DFT results

Task: estimate the r²SCAN+rVV10 result for anatase TiO2 with 2 Al for Ti and 1 O vacancy in 24 formula units (lowest arrangement found, stress-free, space group P2/m, the ideal anatase cell's axes a ≤ b) (remark: this method missed its lab check).
Answer: a-axis soft-mode frequency 209 cm⁻¹, soft-mode frequency ωs in the b direction 251 cm⁻¹, c-axis soft-mode frequency 315 cm⁻¹, a-axis soft-mode contribution normalized to the a-axis ionic dielectric constant 0.10, soft-mode share of the b-axis lattice permittivity 0.37 and proportion of the ionic dielectric response along c arising from the soft phonon 0.14

Q: What does rev-vdW-DF2 give for OH adlayer on the Al-terminated θ-CuAl2(001) surface (1.46 nm² cell) (remark: the surface itself rearranges; lies above a mixture of thinner and denser layers in rev-vdW-DF2)?
A: The WF at 5.5 per nm² is 3.45 eV, the WF at 8.2 per nm² is 3.09 eV and the adsorbate Bader charge, averaged over the adlayer, at 8.2 adsorbates/nm² is -0.91 e.

Task: estimate the HISS result for amorphous gallium zinc oxide (Ga:Zn = 1:5 in atomic ratio) with interstitial fluorine (at a site where it rests at charge -1 as a fluoride ion, with F bonded to Ga at 1.99 Å, Zn at 2.13 Å, Zn at 2.19 Å, Fermi level at the conduction band minimum, against ½F2) (remark: a learned potential made the glass; not checked against measurements; one site in one model).
Answer: defect formation energy E^f[X^q] for q = -1 -3.81 eV

Q: What does optB88-vdW//r²SCAN+rVV10 give for the reaction SiMe2(C2H4CF3)(NMe2) → C7H15F3NSi* + H* (by C-H scission; SiMe2(C2H4CF3)(NMe2) = (dimethylamino)dimethyl(3,3,3-trifluoropropyl)silane) on clean Ru(0001) (1.01 nm² cell) (remark: r2SCAN+rVV10 missed its lab check on barriers; crowded by its periodic images)?
A: The activation barrier from the adsorbed state is 0.46 eV and the saddle-point energy relative to the isolated reactants is -0.89 eV.

Q: What does optB88-vdW//rev-vdW-DF2 give for the dissociation of adsorbed CH2C(CH)N into adsorbed CHC(CH)N and H on Mo(111) (remark: not checked against measurements)?
A: The ΔE_rxn (species adsorbed separately) is -0.17 eV.

Q: What does RPBE//rev-vdW-DF2 give for N atom adsorbed on Ir(111) at a C precoverage of 3.9 nm⁻² (1.03 nm² cell) (remark: the same calculation in rev-vdW-DF2 missed its lab check on clean surfaces; the search may have missed a lower arrangement of the layer)?
A: The formation energy relative to NH3(g) and H2(g) is 1.42 eV and the change in E_ads with respect to the pristine surface (positive = less strongly bound) is 0.52 eV.

Task: estimate the DFT (r2SCAN) result for RuAl (Pm-3m) (under a constant hydrostatic tension of 2 GPa, in shear on (110) along [001], other stresses relaxed, stress and strain counted from the hydrostatic state) (remark: run without spin, though a magnetic state lies lower at the highest stress; past the first instability in r2SCAN).
Answer: true stress in shear at 21% strain 18.1 GPa, true stress in shear at 22.7% strain 18.2 GPa, true stress in shear at 24.5% strain 18.1 GPa and true stress in shear at 28% strain 17.6 GPa

Q: What does one-shot HSE06 on r²SCAN+rVV10 orbitals and geometries give for a free-standing (10-10) film of 6 cation layers cut from wurtzite (P63mc) AlN (2×1 cell, with 2 NH3 taken up on each face per 31 Å² cell) (remark: not checked against measurements)?
A: The surface energy (mean of both faces, relative to the crystal and free NH3 at 0 K) is 0.08 J m-2, the total energy minus the energies of bulk wurtzite (B4, P63mc) and isolated NH3 at 0 K is 13.1 meV per cation and the [E(slab + n NH3) − E(bare slab) − n E(NH3)]/n is -2.197 eV.

Task: estimate the CCSD(T)//ωB97X-D3(BJ) result for the gas-phase dissociative ionization e⁻ + MeSO3H → CH3SO2⁺ + OH + 2 e⁻ (parent molecule: methanesulfonic acid) (remark: not checked against measurements).
Answer: Eth (thermochemical, 0 K) 12.51 eV

Q: What does ωB97M-V//r²SCAN+rVV10 give for the reaction Hf(NO3)4 → Hf(NO3)3* + NO3* on hydroxylated (-111) surface of monoclinic ZrO2, with 4.5 bridging OH groups per nm² (1.33 nm² cell) (remark: r2SCAN+rVV10 missed its lab check on barriers; a higher saddle may lie on the way; includes a rearrangement of the surface; the adsorbed molecule has a nearly broken bond)?
A: The activation barrier from the adsorbed state is 0.87 eV.

Q: What does transition-state theory on r²SCAN+rVV10 (no better than guessing on published processes) give for the initial uptake of HfI4 with no inhibitor on a-Si3N4 (4.3 NH2/nm², 4.3 NH/nm²) vs. a-SiO2 (4.1 OH/nm²) (precursor at 10 Pa) (remark: this method missed its lab check on sticking probabilities; first steps on ideal surfaces, not a film's selectivity; one patch of a glass that a learned potential made; the reference surface relaxed to a lower form; the slab has a lower form; this approach missed its lab check on selectivity; uptake on Si3N4 may be too high)?
A: The difference in log10 uptake rate between Si3N4 and SiO2 (150 °C, first minus second) is 0.0, the difference in log10 uptake rate between Si3N4 and SiO2 (250 °C, first minus second) is 0.0 and the difference in log10 uptake rate between Si3N4 and SiO2 (350 °C, first minus second) is 0.0.

Q: What does DFT (r2SCAN) give for w-Al0.75Sc0.25N with 6.25% O on the anion sublattice and 2.08% compensating vacancies on the cation sublattice (stress-free, one quasi-random Al35Sc12N45O3 cell, lowest unconstrained path found for polarization reversal in 48 formula units) (remark: not checked against measurements)?
A: The energy barrier for polarization reversal is 69.1 meV per formula unit.

Q: What does B2GP-PLYP-D3(BJ)//ωB97X-D3(BJ) give for gaseous As2H4 (name: diarsane) (remark: not checked against measurements)?
A: The adiabatic EA is 0.03 eV and the anion VDE is 0.73 eV.

Q: What does DFT-PBEsol give for the Al_Si substitution in the TaN(001)/amorphous SiO2/TaN(001) sandwich containing 4.0 extra O per nm² (2.4 Å from the electrode's outer plane at interface 1, at a site bonded to 4 O, 8.0×10¹³ per cm²) (remark: one site in one model; the defect moves or rebonds away from this site; includes another atom's leaving its site)?
A: The number of electrons transferred from the defect to the electrode (Bader) is -0.23 and the aluminum Bader charge is 2.56 e.

Task: estimate the ωB97M-V//r²SCAN+rVV10 result for pyridine adsorbed on hydroxylated anatase TiO2(001), with 4.7 terminal OH per nm² (coverage 0.78 per nm², intact) (remark: not checked against measurements; the real surface's reconstruction is left out).
Answer: Ead (negative values indicate attraction to the surface) -1.06 eV

Q: What does HSE06 + a hydrogenic model with r²SCAN's band mass give for the sodium interstitial (Na_{i}) in zinc-blende BP (No. 216) (remark: a lower state may be missing; this method missed its lab check)?
A: The (0/+) level relative to the valence band maximum is 1.91 eV and the (0/+) level's depth below the conduction band minimum is 0.06 eV.

Task: estimate the optB88-vdW//rev-vdW-DF2 result for the dissociation of adsorbed RhH(CO)2 into adsorbed Rh(CO)2 and H on Rh(111) (remark: this method puts whole depositions too far uphill).
Answer: ΔE_rxn (species adsorbed separately) -0.11 eV

Task: estimate the PBEsol at r²SCAN's lattice result for substitutional phosphorus on the silicon site (PSi) in beta-Si3N4 (No. 176) (charge +1, Cs symmetry).
Answer: ⟨d(P–N)⟩ over 4 N neighbors of the defect P 1.662 Å

Task: estimate the ωB97M-V//ωB97X-D3(BJ) result for the unimolecular decomposition Ta(O)H2⁻ → O + TaH2⁻ in vacuum (remark: not checked against measurements; a ground state's spin is unsure; spin-contaminated).
Answer: energy change on dissociation at 0 K 8.79 eV

Task: estimate the DFT (r2SCAN) result for an In atom (bonded to 5 O; to 6 O without the defect; 2.25 Å from the defect) at an O vacancy (charge +2; the missing O was bonded to 4 In; nearest metals In at 1.8 Å, In at 2.2 Å, In at 2.2 Å, In at 2.8 Å and In at 3.6 Å) in a-In–Ga–Zn–O with cation ratio In:Ga:Zn = 5:1:6 (remark: not checked against measurements; a learned potential made the glass; includes a lasting rearrangement of the glass; without the cell's charged background, about 0.2 eV higher per unit of positive charge; with the core hole its sign may differ).
Answer: In 1s binding energy shift in the initial-state approximation, relative to the In mean in the pristine film 0.26 eV and initial-state In 1s core-level binding energy shift relative to the same atom in the defect-free structure 0.10 eV

Task: estimate the PBE0-D3(BJ) on r²SCAN+rVV10 geometries result for one Cl2 molecule in amorphous SiOCN containing 11 atomic percent hydrogen (modeled as Si40O40N18C10H14) (at one cell's bottleneck, in a ring of 8 Si, 1 C, 2 N and 5 O atoms, centred 2.14 Å from the nearest atom of the undisturbed glass, closest contact Cl to H 2.41 Å) (remark: not checked against measurements; the glass is a bond-switching model; for the intact gas, which may also react with the glass).
Answer: activation energy for permeation, from the gas phase to the top of the easiest path through the glass 0.51 eV and Ea for diffusion (highest transition state on the easiest route through the glass vs. the most stable site) 0.90 eV

Q: What does ωB97M(2)//PBE0-D3(BJ) give for the gas-phase reaction Sn(iBu)4 → SnH(iBu)3 + Me2C=CH2 (remark: not checked against measurements)?
A: The enthalpy change of the reaction at 298 K is 96.5 kJ mol⁻¹.

Task: estimate the optB88-vdW//r²SCAN+rVV10 result for the reaction Hf(NMe2)4 → Hf(NMe2)3* + NMe2* (Hf(NMe2)4 = tetrakis(dimethylamido)hafnium) at a full inhibitor layer of trichloro(propyl)silane (bound by Si(nPr)Cl3 → SiC3H7* + 3 Cl*; 1.3 per nm²) on clean W(110) (1.48 nm² cell) (remark: not checked against measurements; from a constrained structure, not a true saddle; the inhibitors move aside, over an unknown barrier).
Answer: saddle-point energy relative to the isolated reactants -1.31 eV, activation barrier from the adsorbed state 0.13 eV and shift of the transition-state energy by the inhibitor, inhibited less uninhibited surface, each at its best site 1.65 eV

Q: What does PBE0-D3(BJ) give for the gas-phase reaction GeCl2(NMe2)2 → GeCl2(NMe2) + NMe2 (remark: not checked against measurements)?
A: The BDE_298 is 274.5 kJ mol⁻¹ and the entropy of reaction at 298 K and 1 bar is 203 J/(mol K).